Computed values

Task: estimate the r2SCAN+rVV10 result for a (111) MgO/BeO superlattice in the rock-salt structure ((m, n) = (5, 1) cation layers, stress σ = 0, space group C2/m) (remark: not checked against measurements).
Answer: ECoN(Be) 3.6, largest Be displacement magnitude u<sub>max</sub> from ideal positions 0.88 angstrom and largest O displacement magnitude u<sub>max</sub> from ideal positions 0.75 angstrom